DFT results

According to r²SCAN, Pt incorporated on the Cu sublattice in CoAu2CuSn4 (P2/m, monoclinic) (substituted fraction x = 1/4) has an energy of substitution of -1.15 eV.